DFT results

Calculations on HgTi2Zr2 (space group Cmmm) with PET-OMat-S (machine-learned potential) (remark: without LO-TO splitting) yield a highest zone-center phonon frequency of 218 cm⁻¹. Calculations on Ag3SiTe4 (space group I-42m) with PET-OMat-S (machine-learned potential) (remark: without LO-TO splitting) yield a highest zone-center phonon frequency of 312 cm⁻¹.